[DFT (r2SCAN)] MoV5 [C2/m]: lattice constant a = 9.030 Å, lattice constant b = 4.254 Å, lattice constant c = 5.206 Å, density = 7.122 g/cm³, mean distance to the nearest neighbour = 2.574 Å, β of the conventional cell = 125.1 °
[DFT (r2SCAN)] In3N2P [P1]: lattice constant a = 3.731 Å, lattice constant b = 6.136 Å, lattice constant c = 9.936 Å